Calculated properties

| compound | symmetry | system | theory | remark | result | lab value |
|---|---|---|---|---|---|---|
| Ce(AsO4)F | Pnma | - | HSE06 | - | computed Eg (direct) 3.29 eV | - |
| MgHfBr6 | R3 | - | r2SCAN+U | - | E_form -1.7 eV atom⁻¹ | - |
| Ag2HgSnTe4 | I-42m | - | HSE06+D3 | - | magnetic moment 0.0 μB/atom | - |
| ZnNiGeO4 | P4122 | - | Boltzmann equation in r2SCAN+U | - | relative contribution of phonon coherences to the lattice thermal conductivity at 300 K (BTE, r2SCAN+U) 2.00 %; mean relative phonon linewidth at 300 K (BTE, r2SCAN+U) 1.10 % | - |
| ZnZr6N4 | Cmcm | - | isotropic Eliashberg theory in r2SCAN | - | Tc obtained from the isotropic Eliashberg equations with the r²SCAN functional 0.8 K | - |
| LaRhSe3 | Pnma | temperature: 600, carriers: electrons, doping: 19 | r2SCAN | - | computed Eg (with SOC) 0.34 eV | - |
| wurtzite ZnO | P63mc | - | B3LYP | - | static dielectric constant ε0 9 | static permittivity = 8.5 (wurtzite, 298 K) |
| trirutile Cr2TeO6 | - | (110)-oriented surface | r2SCAN | - | ionization energy 6.7 eV | - |
| Cd2ZrO4 | C2/m | (100)-oriented surface | r2SCAN | - | surface energy σ 0.7 J m-2 | - |
| Ca3Al2Ge2 | Immm | - | r2SCAN | - | magnetic moment 0.0 μB/atom | - |
| Bi2OSe2 | P4/nmm | - | HSE06+D3 | - | E_form -0.7 eV atom⁻¹ | - |
| Ti3ZnN | Cmcm | - | r2SCAN | - | theoretical density 5.48 g/cm^3; energy relative to competing phases -24 meV per atom; atomisation energy per atom 5.06 eV atom⁻¹; electronic DOS g(EF) 0.66 per eV per atom | - |
| Lu2UO6 | Immm | - | r2SCAN | - | cell volume per atom 12 Å3/atom | - |
| TmLu2Fe9 | R-3m | - | r2SCAN, for the best-conducting or the mean polarisation | above a zero of ε1 at 1.25 eV that is too damped to count | Epl of the lowest plasmon mode (best-conducting or average polarization) 8.82 eV | - |
| MgAl2S4 | R-3m | - | G0W0@r2SCAN | - | computed smallest vertical QP gap minus fundamental QP gap (G₀W₀ without e–h interaction) 0.15 eV | - |
| ScInSe2 | R-3m | - | AMSET without the carriers' screening of phonons (r2SCAN's bands fitted to HSE06's, with spin-orbit coupling) | - | Fröhlich scattering fraction for electrons in the impurity-free crystal at 600 K 96 %; AMSET n-type PF_best/PF_worst at 600 K and the optimal doping for the best axis 6.0; (S²σ)_max along the best-performing axis (n-type, T = 600 K, AMSET) 19.5 μW/(cm K²); electrical conductivity σ calculated with AMSET for 10¹⁹ cm⁻³ electron doping at 600 K 14 S/cm; AMSET-calculated mobility at 600 K for an electron concentration of 10¹⁹ cm⁻³ 9 cm²/(V s) | - |
| ZnAlAsSe | R3m | - | perturbation theory (r2SCAN) | - | electronic dielectric constant supplied to AMSET 7.3 | - |
| Sr6Sn2ON | Fm-3m | - | Meep, on r2SCAN | - | extinction ratio of the wire grid at 248 nm 17.1 dB; transmittance of the wire-grid polariser at a wavelength of 248 nm 41 % | - |
| Na2Pd2Sb | C2/c | - | r2SCAN | - | cell volume per atom 22 Å3/atom | - |
| Y2ScTe4 | C2/m | - | PBEsol | - | incompressibility 44 GPa | - |
| PdAu4In2 | I4/mmm | - | r2SCAN | - | r.m.s. velocity on the Fermi surface 10.57 10⁵ m/s; Drude plasma frequency for E ∥ a 7.59 eV; plasma frequency along the b axis 7.59 eV; plasma frequency ωp along c 4.37 eV | - |
| half-Heusler ScNiSb | - | - | HSE06 | - | computed Eg (direct) 1.55 eV | - |
| SrMg2Ag4 | I4/mmm | - | r2SCAN | - | theoretical density 6.33 g/cm^3; energy relative to competing phases 17 meV per atom; atomisation energy per atom 2.61 eV atom⁻¹; electronic DOS g(EF) 0.38 per eV per atom | - |
| BaCo2(PO4)2·H2O | C2 | - | r2SCAN+U | - | highest magnetic moment on any atom 2.60 Bohr magnetons; magnetic polarization J 0.00 T; energy change from FM to the most stable non-FM ordering -7 meV per magnetic atom | - |
| Y2Au2In | P4/mbm | - | r2SCAN | - | cell volume per atom 23 Å3/atom | - |
| SrFeSbO5 | Pbam | - | r2SCAN+U | - | cell volume per atom 13 Å3/atom | - |
| MgIn2Ge2 | P4/mbm | (201) surface | r2SCAN+rVV10 | - | work function Φ 4.0 eV | - |
| strontium gallium tantalate | I4/m | - | r2SCAN | - | computed Kane energy parameter of the lowest vertical band-to-band transition 0.00 eV | - |
| AgAsSe | Pnma | (100) surface | r2SCAN | - | surface energy σ 0.2 J m-2 | - |
| In3Se2 | R-3m | - | r2SCAN | - | incompressibility 38 GPa | - |
| lithium strontium orthosilicate | I-42m | temperature: 300, mass of: Sr, mass: 40.1 | Boltzmann equation in r2SCAN, with Sr's mass set to 40.1 | - | share of κ_lat due to interband phonon tunnelling at 300 K (r2SCAN, Boltzmann equation, mass substitution on one element) 5.23 %; 4-phonon to total scattering rate ratio τ_4ph⁻¹/τ_tot⁻¹ for heat-carrying modes with one element's mass rescaled (phonon BTE, r2SCAN, 300 K) 6.2 %; phonon mean free path at 50% cumulative lattice thermal conductivity at 300 K (BTE, r2SCAN, one element's mass changed) 19.3 nm; κph,a (300 K, r2SCAN BTE, modified mass for one atomic species) 7.33 W m⁻¹ K⁻¹; r2SCAN lattice thermal conductivity κ_lat in the b direction at 300 K from the Boltzmann transport equation with one element's mass altered 7.33 W m⁻¹ K⁻¹; c-axis lattice thermal conductivity at 300 K from the Boltzmann transport equation in r2SCAN with the atomic mass of one element altered 5.40 W m⁻¹ K⁻¹ | - |
| NaGd2Te3 | Immm | (105)-oriented surface | r2SCAN | - | surface energy σ 0.5 J m-2 | - |